Q: What does r2SCAN-L give for Sb<sub>2</sub>InSn (P4/mmm) (-1% biaxial strain in the (001) plane) (remark: doubtful)?
A: The ΔE vs. the undeformed cell is 3.117 meV atom⁻¹.

Task: estimate the GAM result for Ca<sub>8</sub>Co (Fm-3m) (-1.5% uniaxial strain along [110]).
Answer: ΔE vs. the undeformed cell 0.673 meV atom⁻¹ and uniaxial stress σ (positive in tension) -0.501 GPa

Task: estimate the HSE06 hybrid DFT result for high quartz (silicon(IV) oxide) (+2.4% uniaxial strain along [0001], other dimensions held).
Answer: nearest-neighbor distance averaged over all atoms 1.618 Å, shortest Si–neighbor distance in the first coordination shell 1.618 Å and longest Si–X distance (X = first-shell neighbor) 1.618 Å

Q: What does r2SCAN meta-GGA give for MnV2S2Se2 (C2/m) (spins parallel)?
A: The density of states within about 0.4 eV of the Fermi energy is 0.553 states/eV per atom, the spin polarization P close to the Fermi level is 14.36 % and the highest spin magnetic moment among all atomic sites is 3.467 Bohr magnetons.

Q: What does r2SCAN meta-GGA give for lithium trisilicate (Li<sub>2</sub>Si<sub>3</sub>O<sub>7</sub>) (Pbcm) (+1.6% uniaxial strain along [100])?
A: The conduction-band effective mass is 0.55 m_e.

Task: estimate the PBEsol+D3 result for C16H11ClO (P1) (-1% biaxial strain in the (001) plane).
Answer: computed electronic band gap 2.2 eV

Q: What does DFT (PBEsol) give for Nb<sub>2</sub>MoAl (Pm-3m)?
A: The density of states within about 0.4 eV of the Fermi energy is 0.781 states/eV per atom and the configurational energy (Fm-3m ordering taken as zero) is -55.70 meV atom⁻¹.

Task: estimate the r2SCAN+rVV10 result for SnPbAs<sub>2</sub> (R3m).
Answer: lowest optical-branch frequency at the BZ center (negative for an imaginary mode) 51.79 1/cm

Q: What does r2SCAN meta-GGA give for Cu2ZnGeSTe3 (Amm2) (at 3 GPa)?
A: The density of states within about 0.4 eV of the Fermi energy is 0.286 states/eV per atom.

Task: estimate the r2SCAN meta-GGA result for PuRhIn (P-62m) (remark: not the ground state).
Answer: ΔE<sub>f</sub> -0.7 eV per atom

Task: estimate the rev-vdW-DF2 result for Zr<sub>3</sub>Rh<sub>2</sub>PdAlIn<sub>2</sub> (Amm2) (+1% biaxial strain in the (001) plane).
Answer: computed electronic band gap 0.0 eV

Task: estimate the PET-OMat-S (machine-learned potential) result for W3Ta2MoAl2 (Pm).
Answer: ΔE<sub>f</sub> -0.1 eV per atom